First-principles data

r2SCAN meta-GGA run on Nb6Mo in C2/m, No. 12 finished: N_4d(EF) of Nb in states/(eV·Nb atom) = 1.06, N_4d(EF) of Mo in states/(eV·Mo atom) = 0.72
r2SCAN+U+rVV10 run on Cs4NaCr3Br12 in Im-3m, No. 229 finished: N_3d(EF) of Cr in states/(eV·Cr atom) = 0.32, N_4p(EF) of Br in states/(eV·Br atom) = 0.039